Calculated properties

Crystal; Space group; Method; Result
CaMgAg6; Pmm2; r2SCAN; "mean net atomic charge of Ca from Bader analysis 1.37 e; mean net atomic charge of Mg from Bader analysis 1.57 e; mean net atomic charge of Ag from Bader analysis -0.49 e"
GaPt2Mg3; Ibam; r2SCAN; "mean net atomic charge of Mg from Bader analysis 1.56 e; mean net atomic charge of Pt from Bader analysis -2.55 e; mean net atomic charge of Ga from Bader analysis 0.41 e"
RhLaSi2; P2_1/m; r2SCAN; "mean net atomic charge of La from Bader analysis 1.46 e; mean net atomic charge of Rh from Bader analysis -1.15 e; mean net atomic charge of Si from Bader analysis -0.15 e"
InAu4Pd4; I4/mmm; r2SCAN; "mean net atomic charge of Pd from Bader analysis -0.08 e; mean net atomic charge of Au from Bader analysis -0.16 e; mean net atomic charge of In from Bader analysis 0.96 e"
AgPaSbN; P4/nmm; r2SCAN; "mean net atomic charge of Pa from Bader analysis 2.27 e; mean net atomic charge of Ag from Bader analysis 0.00 e; mean net atomic charge of Sb from Bader analysis -0.71 e; mean net atomic charge of N from Bader analysis -1.56 e"
ZnRhNiNb; F-43m; r2SCAN; "mean net atomic charge of Nb from Bader analysis 1.30 e; mean net atomic charge of Ni from Bader analysis -0.38 e; mean net atomic charge of Rh from Bader analysis -1.09 e; mean net atomic charge of Zn from Bader analysis 0.17 e"
C18H20N2Se2; P-1; r²SCAN+rVV10; "mean net atomic charge of C from Bader analysis 0.05 e; mean net atomic charge of H from Bader analysis 0.04 e; mean net atomic charge of N from Bader analysis -1.26 e; mean net atomic charge of Se from Bader analysis 0.34 e"
CuFe3Ti4; P4/mmm; r2SCAN; "mean net atomic charge of Ti from Bader analysis 1.24 e; mean net atomic charge of Fe from Bader analysis -1.28 e; mean net atomic charge of Cu from Bader analysis -1.12 e"
rhenium tetraphosphide; Pbca; r2SCAN; "mean net atomic charge of Re from Bader analysis 0.52 e; mean net atomic charge of P from Bader analysis -0.13 e"
BiGaPd2Hf2; I-42d; r2SCAN; "mean net atomic charge of Hf from Bader analysis 1.71 e; mean net atomic charge of Pd from Bader analysis -1.45 e; mean net atomic charge of Ga from Bader analysis -0.11 e; mean net atomic charge of Bi from Bader analysis -0.41 e"
stillwellite-type PrGeBO5; P31; r2SCAN; "mean net atomic charge of Pr from Bader analysis 2.34 e; mean net atomic charge of Ge from Bader analysis 2.45 e; mean net atomic charge of B from Bader analysis 2.44 e; mean net atomic charge of O from Bader analysis -1.45 e"
NiSe4S2Br2; P-1; r²SCAN+rVV10; "mean net atomic charge of Ni from Bader analysis 0.56 e; mean net atomic charge of Se from Bader analysis 0.18 e; mean net atomic charge of S from Bader analysis -0.21 e; mean net atomic charge of Br from Bader analysis -0.44 e"
Sn2Ba4O; P2_1/m; r2SCAN; "mean net atomic charge of Ba from Bader analysis 1.22 e; mean net atomic charge of Sn from Bader analysis -1.71 e; mean net atomic charge of O from Bader analysis -1.45 e"
Zn2Rb2Te3; C2/m; r²SCAN+rVV10; "mean net atomic charge of Rb from Bader analysis 0.78 e; mean net atomic charge of Zn from Bader analysis 0.58 e; mean net atomic charge of Te from Bader analysis -0.91 e"
Rh3HfMg2; P-3m1; r2SCAN; "mean net atomic charge of Mg from Bader analysis 1.59 e; mean net atomic charge of Hf from Bader analysis 1.65 e; mean net atomic charge of Rh from Bader analysis -1.61 e"
Pt3RhTi4; Pm; r2SCAN; "mean net atomic charge of Ti from Bader analysis 1.54 e; mean net atomic charge of Rh from Bader analysis -1.27 e; mean net atomic charge of Pt from Bader analysis -1.63 e"